Relaxed structures from a DFT study of the gas-phase oxidative addition Ru(CH2CHCHCH2)(CO)2 + SiH2Cl2 → Ru(CH2CHCHCH2)(SiH2Cl)Cl(CO)2

They can include metastable forms and fragments. Learned potentials proposed many of the starting structures.

A free molecule (6 C, 2 Cl, 8 H, 2 O, 1 Ru and 1 Si atoms, singlet), relaxed in ωB97X-D3(BJ):
20
pbc="F F F"
Ru -0.112 -0.252 -0.374
C 0.141 0.928 1.614
H 0.118 2.02 1.608
H -0.69 0.425 2.112
C 1.322 0.289 1.294
H 2.191 0.898 1.027
C 1.46 -1.151 1.085
H 2.41 -1.486 0.656
C 0.421 -2.039 1.201
H -0.478 -1.825 1.781
H 0.556 -3.07 0.865
C -0.777 -1.281 -1.822
O -1.189 -1.893 -2.687
C 1.288 0.359 -1.469
O 2.115 0.719 -2.168
Cl -2.355 -0.642 0.493
Si -1.465 1.539 -1.088
H -2.527 1.146 -2.041
H -2.041 2.301 0.041
Cl -0.387 3.014 -2.128
